A C atom (in C4H12NOSi; bonded to N and 3 C) of the adsorbed product of the step O-SiH2(NHtBu)* + OH → O-SiH(NHtBu)(OH)* + H (earlier: SiH2(NHtBu)2 binds at O-H and loses NHtBu as tBuNH2) on α-cristobalite SiO2 (101) with silanol number αOH = 4.9 nm⁻² (single silanols) (areal coverage of 0.61 per square nanometer) was studied in HSE06 ΔSCF on r2SCAN+rVV10 geometries (remark: its lab check passed, but had no case like this; the product may have lower forms), where its C 1s binding energy (referenced to the vacuum level of the adsorbate-free surface, calibrated to one measured line) equals 291.70 eV.
Within rev-vdW-DF2, the band of the O-H stretch of weakly hydrogen-bonded OH bonded to Ga and In (one mode per cell) at the reacting site after the step O-H* + O-SiMe2(NMe2)* → (O)2SiMe2* + HNMe2 (earlier: SiMe2(NMe2)2 binds at O-H and loses NMe2 as HNMe2) on amorphous InGaZnO4 with 6.9 OH/nm² (supercell cross-section 1.2 nm²) (remark: not checked against measurements; one small patch, and a learned potential made the glass; the product may have lower forms) is found to have an infrared intensity per cell for polarization perpendicular to the surface of 25 km/mol.
Within r²SCAN, a missing O atom complexed with an interstitial H atom (V_O–H_i) in ordered Hf0.5Zr0.5O2 (Pc, No. 7) (O site, 1 Hf + 2 Zr neighbours at a mean 2.11 Å, net moment 1 μB at charge -2 and 0 μB at charge -3) (remark: one charge would lose its carrier to a band; the host itself traps this carrier about as well; this method missed its lab check) is found to have a (-2/-3) triple acceptor level above the valence band of 4.62 eV and a (-2/-3) triple acceptor level below the conduction band of -0.16 eV.
the reaction AlClI* → AlI* + Cl* on Al/Cu-terminated θ-CuAl2(101) was studied in harmonic transition-state theory on r2SCAN+rVV10//rev-vdW-DF2 (remark: the same calculation in rev-vdW-DF2 missed its lab check on barriers; the surface itself rearranges), where its log10 of the forward rate coefficient in s⁻¹ at 200 °C equals 8.5, its log10 of the forward rate coefficient in s⁻¹ at 300 °C equals 9.2, its log10 of the forward rate coefficient in s⁻¹ at 400 °C equals 9.6 and its log10 kb (s⁻¹ per site, unit coverages) at 300 °C equals 8.3.
the aqueous cleavage of the Si-O bond of Si(CH2Cl)(CH3)2-OSiH3 (a cluster model of a silylated oxide or low-k film) by water (3 further explicit waters, in pure water, associative path) was studied in LC-ωPBE-D3(BJ)/SMD//B3LYP-D4 (remark: this method missed its lab check), where its ΔG(separated reactants → reactant complex) at 25 °C equals 22.7 kJ/mol, its Gibbs free energy change at 25 °C from the separated reactants to transition state 1 (Si-O bond-forming step) equals 130.5 kJ/mol, its Gibbs energy change from the separated reactants to the first intermediate (adduct) at 25 °C equals 127.3 kJ/mol, its Gibbs free energy of the second intermediate (adduct) relative to the separated reactants at 25 °C equals 137.0 kJ/mol, its G(TS3) − G(separated reactants) at 25 °C for Si–O bond breaking with 2 H transfers equals 136.5 kJ/mol and its Gibbs free energy change from the separated reactants to the product complex at 25 °C equals 32.5 kJ/mol.
A C atom (bonded to H and 2 C) of intact adsorbed hexafluoroacetylacetone (enol) on hydroxylated (001) surface of monoclinic HfO2 with 7.6 bridging OH groups per nm² (areal coverage of 0.95 per square nanometer) was studied in HSE06 ΔSCF on r2SCAN+rVV10 geometries (remark: its lab check passed, but had no case like this; at best metastable, as a reacted form is lower), where its C 1s binding energy (referenced to the vacuum level of the adsorbate-free surface, calibrated to one measured line) equals 289.61 eV.
Within ωB97M-V/SMD//B3LYP-D4 with no outer waters, the aqueous half-reaction [VOF2(OH)(H2O)]⁻ + H2O + H⁺ + e⁻ → [VF2(OH)2(H2O)2]⁻ (remark: this method missed its lab check; the method's mean absolute error on like measurements is 0.49 V) is found to have an E°_red (vs. SHE) of 0.15 V.
Within LAK on r2SCAN geometries, a Ga atom (with a share of the trapped electrons; neighbours O at 1.85, 1.86 and 1.95 Å; nearest metal Zn at 2.45 Å; 1.65 Å from the defect) at an O vacancy (charge 0; the missing O was bonded to 1 Ga and 2 Zn; nearest metals Zn at 1.6 Å, Zn at 1.6 Å, Ga at 1.6 Å, Zn at 3.2 Å and Zn at 3.4 Å) in non-crystalline Ga-Zn oxide of metal composition Ga:Zn = 1:5 (remark: such values missed their lab check; a learned potential made the glass) is found to have a ⁷¹Ga NMR quadrupolar coupling parameter C_Q of 18.5 MHz and an asymmetry parameter η of the electric field gradient tensor of 0.55.
Ru substituting for Al at the Σ5 (210)[001] symmetric tilt grain boundary in CsCl-type NiAl (5.45 solute atoms per nm²) was studied in r2SCAN + Landauer transport (remark: this method missed its lab check on pure metals' clean boundaries; may not be converged), where its solute contribution to the specific grain boundary resistance equals 0.508 fΩ m², its AR equals 1.33 fΩ m², its 1 − T̄ (T̄ = mean electron transmission probability) equals 57.4 % and its Landauer conductance divided by cross-sectional area equals 0.4331 ×10¹⁵ S/m².
an ordinary As-As bond with an additional hydrogen atom close to the interface between an Al2O3 overlayer and As-terminated GaAs(001) (1.0 Å deep in GaAs, interface 1, top As-terminated GaAs(001)/Al2O3 interface) was studied in HISS (remark: one site in one model; includes a wider rearrangement of the stack; the same calculation in HSE06 missed its lab check), where its thermodynamic charge transition level ε(+1/-1) referenced to the GaAs valence band maximum equals 0.43 eV.
Within DD-RSH-CAM, an interstitial Cl atom (Cl_i) in polar orthorhombic ZrO2 (remark: a lower state may be missing; the guest may have taken a host atom's site; a charge may not be stable; this method missed its lab check) is found to have a (-1/-2) double acceptor level above the valence band of 5.52 eV and a (-1/-2) double acceptor level below the conduction band of 0.96 eV.
Within RPBE, diffusion of Al along the coincidence interface between Ir(111) and N-terminated TiN(111) (16:13 lattice match, 13.9° rotation, strains of 0.8% and 0.8% in TiN) (remark: the same calculation in r2SCAN missed its lab check; an idealized interface) is found to have a segregation energy relative to the most stable site in bulk Ir (negative = favourable) of -0.77 eV.
the oxidative addition RuH2(PF3)3(g) + Si2H6(g) → RuH2(SiH3)2(PF3)3(g) was studied in ωB97M-V//ωB97X-D3(BJ) (remark: this method missed its lab check on activation energies), where its ΔH‡ (298 K, singlet path, vs. separated reactants) equals -22.5 kJ/mol.
Within RPBE on rescaled r2SCAN geometries, an extra O atom in amorphous Ni60Nb40 (mean over cells, without zero-point energy) (remark: not checked against measurements; a most stable site has a host atom moved to another place, and a lower one may have been missed; a learned potential made the glass) is found to have a lowest site solution energy per atom referenced to gaseous O2 in its triplet state of -2.90 eV.
Within rev-vdW-DF2, the loss of one H atom from adsorbed HCOOH to the Mo(321) surface, leaving COOH* and H*, at a (CH3)3CN precoverage of 3.0 per nm² (cell cross-section 1.67 nm^2) (remark: this method missed its lab check on clean surfaces' barriers; the layer has a lower arrangement that the search missed; counts from the reactant's rearranged layer; the search may have missed a lower arrangement of the layer; any barrier to entering the layer is left out) is found to have a transition-state energy relative to the gas-phase reactant of -1.26 eV.
Within PBE0-D3(BJ)/SMD//B3LYP-D4, Ga–N bond cleavage in Ga(NH2)2(NH3)-NHGa(NH2)2(NH3) (a cluster model of GaN) by HF in aqueous solution (pathway with the entering group first bound to the metal, at 1 M etchant with 3 more explicit waters) (remark: this method missed its lab check; includes the metal's uptake of water; the metal may hold too few waters; forms with a further bridge, which can be much lower, were left out) is found to have a ΔG(separated reactants → reactant complex) at 25 °C of -157.7 kJ/mol, a Gibbs free energy change at 25 °C from the separated reactants to transition state 1 (Ga-F bond-forming step) of -104.4 kJ/mol, a Gibbs energy with respect to the infinitely separated reactants of the intermediate with the bond intact and a new group other than water coordinated to the metal at 25 °C of -126.1 kJ/mol, a relative free energy of TS2 at 25 °C (Ga-N cleavage, separated reactants taken as zero) of -86.8 kJ/mol and a Gibbs free energy change from the separated reactants to the product complex at 25 °C of -142.8 kJ/mol.
RuCl4* → RuCl3* + Cl* on Ru/Si-terminated CsCl-type RuSi(110) with 12.3 H/nm² preadsorbed (cell cross-section 0.97 nm^2) was studied in harmonic transition-state theory on r2SCAN+rVV10//rev-vdW-DF2 (remark: the same calculation in rev-vdW-DF2 missed its lab check on clean surfaces' barriers; the saddle has no imaginary mode on a rigid slab; the layer rearranges into a higher form than its reference, and a lower one may exist; may be too fast, as any rise to the separated fragments isn't counted; may be bound too weakly, as this method favours another spin), where its log10 of the reactive sticking coefficient at 300 °C, neglecting site blocking by the layer equals 0.0.
The reaction Hf(CO)2* + 4 F* → HfF4(CO)2(g) at the added Hf atom (originally bonded to 6 F) on HfF4(100) plus one HfF4 unit (1.52 nm^2 surface supercell) was studied in RPBE//r2SCAN+rVV10 (remark: not checked against measurements), where its desorption energy of the etching product equals -0.56 eV.
Within PBEsol on rescaled r2SCAN geometries, He bound to the Al vacancy in cubic AlSc (Pm-3m, No. 221) (He coordination: 8 Sc + 6 Al) (remark: not checked against measurements) is found to have a ZPE-uncorrected E_bind(He_i–vacancy) with attraction taken as positive of 1.29 eV and a zero-point-corrected vacancy binding energy E_bind of interstitial He (ZPE from r2SCAN, positive when binding is favorable) of 1.34 eV.
the Ti5Si3(0001) slab with one Ge atom substituted at the Si site 2.6 Å below its Si/Ti-terminated surface was studied in BEEF-vdW on rescaled rev-vdW-DF2 geometries (remark: the same calculation in rev-vdW-DF2 missed its lab check on pure metals; reference state: run without spin, though it may be magnetic), where its segregation energy relative to the equivalent site 5.1 Å below the surface (negative if this site is favored) equals 0.01 eV.
an extra Ga atom in densified amorphous SiO2 (mean over cells' lowest sites) was studied in r²SCAN (remark: not checked against measurements; the glass is a bond-switching model), where its (+3/+1) transition level above the valence band equals 0.89 eV and its (+1/0) donor level above the valence band equals 4.67 eV.
Within DD-RSH-CAM, Pb on the Y site (Pb_Y) in YAG (Al5Y3O12) (Ia-3d, No. 230) is found to have a closest lead–oxygen distance, charge state +1 of 2.19 angstrom, an off-center distance of the Pb dopant, charge state +1 of 0.00 angstrom, a closest lead–oxygen distance, charge state -1 of 2.47 angstrom and an off-center distance of the Pb dopant, charge state -1 of 0.00 angstrom.
A Zn atom (bonded to 4 O; 2.66 Å from the defect) at interstitial H (charge -1; as H on metal; nearest metals In at 1.8 Å, Zn at 2.7 Å, In at 2.8 Å, Zn at 2.9 Å and Zn at 2.9 Å) in non-crystalline In-Zn oxide of metal composition In:Zn = 1:5 was studied in r²SCAN (remark: such values missed their lab check; a learned potential made the glass; usually not the lowest form at this charge; includes a lasting rearrangement of the glass), where its ⁶⁷Zn quadrupolar coupling constant C_Q equals -20.9 MHz and its asymmetry parameter η of the electric field gradient tensor equals 0.48.
Within r²SCAN, an interstitial Cd atom (Cd_i) in hexagonal Pd2Si (P-62m, No. 189) (remark: not checked against measurements) is found to have a heat of solution of Cd from bulk cadmium of 0.64 eV.
the reaction TaH(NH2)Cp2* + H* → Ta(NH2)Cp2* + H2* on N-terminated ε-TaN(10-11) was studied in harmonic transition-state theory on RPBE//rev-vdW-DF2 (remark: an adsorbate's ring lies on the surface, and has nearly left its metal; the path's real top is probably higher; only an estimate, as no saddle converged; a reactant or product has no intact minimum), where its log10 k_fwd (s⁻¹ per site, unit coverages) at 200 °C equals 3.0, its log10 k_fwd (s⁻¹ per site, unit coverages) at 300 °C equals 4.9 and its log10 k_fwd (s⁻¹ per site, unit coverages) at 400 °C equals 6.3.
Within GGA-PBEsol, polar orthorhombic (Pca21) Hf0.5Zr0.5O2 with Ho on 6.25% of the cation sites and compensating vacancies on 1.56% of the O sites (stress-free, one quasi-random Hf15Zr15Ho2O63 cell, uniform polarization reversal through the tetragonal structure) (remark: the same calculation in r2SCAN+rVV10 missed its lab check; real films switch at far lower fields) is found to have an intrinsic coercive field for forward switching, from the steepest slope of the energy path of 10.3 MV/cm and an intrinsic coercive field from the maximum slope of the switching path, backward of 8.2 MV/cm.
Within DD-RSH-CAM, an interstitial Ag atom (Ag_i) in monoclinic B4C (Cm, No. 8) (remark: the guest may have taken a host atom's site) is found to have a closest silver–carbon distance, charge state -3 of 2.03 angstrom.
P on Ti's site in amorphous TiSi (mean over sites) was studied in RPBE on r2SCAN geometries (remark: not checked against measurements; a learned potential made the glass), where its E_sub (vs. bulk P and bulk Ti) equals 1.17 eV.
Within HSE, Mg on the Ge site (Mg_Ge) in quartz-type GeO2 (total magnetic moment 0 μB for q = 0 and 1 μB for q = -1, metastable configuration at q = 0) (remark: it has rearranged away from the named sites; a lower electronic state was found; one vibration describes it poorly; from an extrapolated curve; such values missed their lab check) is found to have a SHR in charge state -1, from the geometry of charge state 0 of 210.
Ga transport along the (10-11)/[1-210] symmetric tilt grain boundary in hexagonal close-packed Ru was studied in RPBE (remark: the same calculation in r2SCAN missed its lab check), where its excess energy of Ga on a substitutional site over the most favorable Ga configuration there equals 0.00 eV and its relative energy of the substitutional Ga–vacancy pair on Ru sites, referenced to the most stable Ga state there equals 1.75 eV.
The reaction CH3* + H* → CH4(g) (recombinative desorption) at two neighbouring top atoms (C-CH3 and C-H) on otherwise H-covered diamond(111) (0.88 nm² cell) was studied in transition-state theory on rev-vdW-DF2//r2SCAN+rVV10 (remark: r2SCAN+rVV10 missed its lab check on barriers; a spin crossing wasn't calculated), where its log₁₀(k/s⁻¹) for barrier crossing at 700 °C equals -2.6, its log₁₀(k/s⁻¹) for barrier crossing at 900 °C equals 0.6 and its log₁₀(k/s⁻¹) for barrier crossing at 1100 °C equals 2.9.
a Si dangling bond backed by two Si and one Ge near the SiO2/Si0.5Ge0.5(001) interface, with the Si0.5Ge0.5 strained to Si (0.8 Å into the Si0.5Ge0.5 from interface 2, total charge 0, reaction: Si-H + NH3 → Si-NH2 + H2) was studied in r2SCAN+rVV10 (remark: one path at one site in one model; may include a change elsewhere in the stack; not checked against measurements), where its relative energy of the initial configuration (zero: neutral passivated defect alone + gaseous NH3) equals 0.45 eV, its ΔETS relative to a lone neutral passivated DB and NH3 gas equals 1.48 eV and its final-state energy relative to the isolated neutral passivated site and gas-phase NH3 equals 0.40 eV.